{"compound": "chalcopyrite zinc germanium dinitride", "system": "temperature: 300", "method": "Boltzmann equation in PET-MAD, on a structure that the potential relaxed and DFT didn't", "κ_C/(κ_P + κ_C) at 300 K (phonon BTE, ML potential) [%]": 0.56, "MLIP-BTE ratio of four-phonon to total scattering for heat-conducting modes at T = 300 K [%]": 3.2, "cutoff MFP giving half of the total lattice thermal conductivity at 300 K by the BTE with a machine-learned force field [nm]": 303.6, "MLIP lattice thermal conductivity in the a direction at 300 K from the phonon BTE [W m⁻¹ K⁻¹]": 62.64, "κ_lat along the b axis at 300 K from the phonon Boltzmann equation with a machine-learned potential [W m⁻¹ K⁻¹]": 62.64, "κ_L,c(300 K) from MLIP + phonon BTE [W m⁻¹ K⁻¹]": 67.49}
{"compound": "tetragonal Al₂BiSb (aluminum bismuth antimonide)", "space_group": "P4̄m2", "system": "temperature: 300", "method": "Boltzmann equation in PET-MAD, on a structure that the potential relaxed and DFT didn't", "κ_C/(κ_P + κ_C) at 300 K (phonon BTE, ML potential) [%]": 0.11, "MLIP-BTE ratio of four-phonon to total scattering for heat-conducting modes at T = 300 K [%]": 17.6, "cutoff MFP giving half of the total lattice thermal conductivity at 300 K by the BTE with a machine-learned force field [nm]": 221.6, "MLIP lattice thermal conductivity in the a direction at 300 K from the phonon BTE [W m⁻¹ K⁻¹]": 24.30, "κ_lat along the b axis at 300 K from the phonon Boltzmann equation with a machine-learned potential [W m⁻¹ K⁻¹]": 24.30, "κ_L,c(300 K) from MLIP + phonon BTE [W m⁻¹ K⁻¹]": 20.64}
{"compound": "OsP2", "space_group": "Pnnm", "system": "temperature: 300", "method": "Boltzmann equation in PET-MAD, on a structure that the potential relaxed and DFT didn't", "κ_C/(κ_P + κ_C) at 300 K (phonon BTE, ML potential) [%]": 0.20, "MLIP-BTE ratio of four-phonon to total scattering for heat-conducting modes at T = 300 K [%]": 2.2, "cutoff MFP giving half of the total lattice thermal conductivity at 300 K by the BTE with a machine-learned force field [nm]": 176.2, "MLIP lattice thermal conductivity in the a direction at 300 K from the phonon BTE [W m⁻¹ K⁻¹]": 36.39, "κ_lat along the b axis at 300 K from the phonon Boltzmann equation with a machine-learned potential [W m⁻¹ K⁻¹]": 37.64, "κ_L,c(300 K) from MLIP + phonon BTE [W m⁻¹ K⁻¹]": 35.46}
{"compound": "HgGa2SnP4", "space_group": "I-4", "system": "temperature: 300, grain: 50", "method": "Boltzmann equation in PET-MAD, on a structure that the potential relaxed and DFT didn't", "κ_C/(κ_P + κ_C) at 300 K (phonon BTE, ML potential) [%]": 0.72, "MLIP-BTE ratio of four-phonon to total scattering for heat-conducting modes at T = 300 K [%]": 15.9, "cutoff MFP giving half of the total lattice thermal conductivity at 300 K by the BTE with a machine-learned force field [nm]": 127.6, "MLIP lattice thermal conductivity in the a direction at 300 K from the phonon BTE [W m⁻¹ K⁻¹]": 10.62, "κ_lat along the b axis at 300 K from the phonon Boltzmann equation with a machine-learned potential [W m⁻¹ K⁻¹]": 10.62, "κ_L,c(300 K) from MLIP + phonon BTE [W m⁻¹ K⁻¹]": 8.64}